Simulation summary

PET-OMat-S (machine-learned potential) gives Ti5Mn3 [P4/mmm] (remark: without LO-TO splitting) a highest-frequency Γ mode without LO–TO splitting of 316 cm⁻¹.